First-principles data

1. HgSe₂TeZn₂ (space group Imm2): TASK calculated bandgap 1.15 eV
2. ordered YFe₂Si₁.₅Ge₀.₅ (space group Amm2), +2.4% biaxial (001) strain at constant perpendicular cell length: HISS+SOC calculated bandgap 0.00 eV
3. yttrium scandium oxide Y₅Sc₃O₄ (space group C2): r2SCAN calculated bandgap 0.00 eV
4. intermetallic YTi₂Ga₄ (space group I4/mmm): LDA (VWN) calculated bandgap 0.00 eV
5. rubidium lithium sulfide RbLiS (space group P4/nmm): PBEsol calculated bandgap 2.84 eV
6. CdMg2S2Se (space group Cmc21): HSE06 calculated bandgap 3.42 eV
7. lithium indium telluride LiInTe₂ (space group R3̄m), at the lattice parameters of LiLuTe₂: HSE06 calculated bandgap 0.30 eV; vs measured: unstrained LiInTe2 (tetragonal, I-42d): band gap = 1.5 eV (direct)
8. N₂OScTa (space group Ima2): PBEsol calculated bandgap 0.98 eV
9. CuGaSe2 (space group I-42m): PBEsol calculated bandgap 1.21 eV; vs measured: CuGaSe2 (I-42d): band gap = 1.6 eV
10. CMo₃NRu (space group C2): HSE06 calculated bandgap 0.00 eV
11. ordered CsPbICl₁.₅Br₀.₅ (space group Amm2), strained +1.8% in shear between [100] and [001]: LDA calculated bandgap 1.43 eV
12. WTi2Ru5 (space group Fmm2): HSE06 (remark: doubtful: it relaxed to a cell whose proportions differ from the given one's by over 8%) calculated bandgap 0.00 eV
13. HfTaTi2N4 (space group Pmmm): HSE06 calculated bandgap 0.00 eV
14. ordered Na₀.₅Cs₀.₅SrCl₃ (space group R3), at the lattice parameters of NaSr₂TlCl₆: TPSS calculated bandgap 5.64 eV
15. barium titanium nitride BaTiN₂ (space group I4̄2d): HSE06 calculated bandgap 2.75 eV
16. ordered Mn₂In₀.₅Al₀.₅ (space group Cmmm): LDA calculated bandgap 0.00 eV